Simulation summary

LaYGeSe(11-20) (R3m, no. 160), 4.2 Å film by r²SCAN => calculated band gap 0.69 eV
VSn4S3Se7 (P3m1, no. 156), In on the Sn site (In_Sn) (site 2 of 4), 1 in 12 by r2SCAN+D3(BJ) (remark: doubtful: the cells may differ in a second way, such as a distortion that only some of them made, so their differences needn't come from the stated change) => total spin magnetic moment of the cell 3.251 μ_B
hcp gold(11-20), 5.7 Å film by r²SCAN => WF 5.09 eV; vs expt.: Au (Fm-3m): work function 4.9 eV (value at 0 K)
MgSc3Pd12 (P4/mmm, no. 123), neutral Mg-on-Pd antisite defect (Mg_Pd) (site 1 of 5), 32-atom cell, from the pure elements by SOGGA (remark: doubtful: it includes the strain energy of another functional's geometry) => defect formation energy 0.01 eV
La3Cr2N6(101) (I4/mmm, no. 139), 3.7 Å film by PBEsol+SOC => E_surf 1.19 J/m²
Ti2CuSn (P4/mmm, no. 123), neutral Sn-on-Ti antisite defect (Sn_Ti), 32-atom cell by GGA-PBEsol => mean density of states in a window of roughly ±0.4 eV centred on EF 0.900 states/eV per atom
HgZnS2(010) (Cm, no. 8), 3.9 Å film by GAM => calculated minimum vertical band gap 2.042 eV
Y9Al3N2 (P-3m1, no. 164), neutral Al vacancy (V_Al) (site 2 of 2), 28-atom cell by LDA => mean density of states in a window of roughly ±0.4 eV centred on EF 0.827 states/eV per atom
Ca6La3Al2GaN3 (C2/m, no. 12) by SG4 (remark: doubtful: it includes the strain energy of another functional's geometry) => ΔH_mix relative to Ca2LaAlN (P4/mmm) and Ca2LaGaN (P4/mmm) 0.398 meV per atom
Zr3AlC2 MAX phase, Ge on the C site (Ge_C), 25% Ge by v2-sregTM => mean density of states in a window of roughly ±0.4 eV centred on EF 0.433 states/eV per atom
Sc2Co3Cu4 (Fmmm, no. 69) by r²SCAN => mean atomic volume 13.3 Å³ per atom
BaCu2Si (R-3m), neutral Si vacancy, 32-atom cell, from the pure elements by GGA-PBEsol => defect formation energy 2.64 eV